Simulation summary

At the r2SCAN ΔSCF on HSE06 geometries level, an O atom (bonded to 1 Si at 1.64 Å and 2 Hf at 2.15 to 2.27 Å; 2.6 Å from the defect's centre; 0.2 Å into the amorphous SiO2 from the interface) at interstitial H (charge -1; 0.5 Å into the amorphous SiO2 from the interface) in a stack of amorphous Hf0.5Zr0.5O2 on amorphous SiO2 (remark: atoms' shifts narrowly missed their lab check; one small model of the interface; includes a wider rearrangement of the stack; includes this model's interface dipole) shows an O 1s BE shift (reference: mean peak position inside the amorphous Hf$_{0.5}$Zr$_{0.5}$O$_2$, defect absent) of 0.92 eV.
At the PBE0-D3(BJ)//ωB97X-D3(BJ) level, the gas-phase ion-pair formation e⁻ + Si(GeH3)(NMe2)3 → Si(NMe2)3⁺ + GeH3⁻ + e⁻ (remark: not checked against measurements) shows a 0 K thermochemical limit for the reaction of 6.54 eV.